First-principles data

CO2 adsorbed on Si/Ti-terminated Ti5Si3(0001); rev-vdW-DF2 (remark: the program warned about an electronic state); ΔZPE_ads 0 eV; q_ads (Bader) -1.22 e; work-function difference between the surface with and without the adsorbate, one adsorbate per 1.44 nm² 0.38 eV; highest harmonic vibrational frequency of the adsorbate 1497 cm-1
aluminum (Al) [Fm-3m, no. 225], Fe solute substituting for Al at the 60° dislocation with Burgers vector 1/2⟨110⟩, Burgers vector b = 1/2⟨110⟩, ξ = ⟨110⟩, glide on (111), linear defect density of 1 per 8.5 Å; GGA-PBEsol (remark: the same calculation in r2SCAN missed its lab check); defect–dislocation binding energy, positive for attraction 0.38 eV
Th diffusion along the Ir(111)/N-terminated WC-type TaN(0001) coincidence interface, periodic interface cell with 16:13 surface cells, 13.9° between the lattices, TaN strain 2.7% × 2.7%; RPBE (remark: the same calculation in r2SCAN missed its lab check; an idealized interface); energy of Th in the substitutional position above its ground-state configuration there 0.51 eV; substitutional thorium–iridium vacancy pair energy relative to the most stable thorium state there 0.00 eV; E(Th interstitial or interstitialcy) − E(most stable Th state there) 1.12 eV
interstitial H at the tetragonal MoSi2(110)/Ti(0001) coincidence interface, one solute atom per 0.71 nm², with Ti strained 2.8% and 2.5% to fit a 4:9 surface-cell match at 0.1° rotation; GGA-PBEsol (remark: the same calculation in r2SCAN missed its lab check; an idealized interface, with no sites tried inside the Ti; the conductor would break within itself first); Rice-Wang ΔW_sep per solute, solute retained on the cleaved Ti surface (< 0 embrittling) -0.43 eV
reaction Ti(CH3)2Cp2(g) + 3/2 SiH3Cl(g) → TiSi(s) + 16/7 CpH(g) + 1/2 SiHCl3(g) + 2 H2(g) + 4/7 CH4(g); ωB97M(2) with measured sublimation enthalpies and rev-vdW-DF2's formation energy of the solid (remark: the same calculation in ωB97M-V missed its lab check); ΔH(298 K) of reaction 0.38 eV
attack of water that breaks the Si–Si bond of the SiGe cluster model SiF3-Si(SiH3)2GeH3 in the aqueous phase, associative pathway in pure water, 3 extra explicit H2O; PBE0-D3(BJ)/SMD//B3LYP-D4 (remark: this method missed its lab check); G(reactant complex) − G(separated reactants) at 25 °C 27.7 kJ/mol; Gibbs free energy difference ΔG at 25 °C of transition state 1 (Si-O formation accompanied by H transfer) with respect to the sum of the isolated reactants 55.6 kJ/mol; free energy ΔG of the reaction intermediate referenced to infinitely separated reactants (adduct, 25 °C) 7.4 kJ/mol; relative Gibbs energy of TS2 at 25 °C (Si-Si bond cleavage and 2 H transfers, separated reactants = 0) 71.8 kJ/mol; product-complex free energy at 25 °C, referenced to the free reactants -64.1 kJ/mol
five-coordinate site of α-AlF3(01-12), ligand transfer F* + Si(CH3)3(NMe2) → NMe2* + SiF(CH3)3, which hands NMe2 to a top Al atom (originally bonded to 5 F), surface area of 1.92 nm² per cell; r2SCAN+rVV10 (remark: the product has a lower form); difference in zero-point vibrational energy between the separated products and the separated reactants -0.01 eV
RuOF4 on the (0001) surface of ruthenium precovered with 11.8 fluorine atoms per nm², in-plane cell area 1.02 nm²; rev-vdW-DF2; q_ads (Bader) 0.03 e; change in work function due to adsorption 0.14 eV; highest harmonic vibrational frequency of the adsorbate 1061 cm-1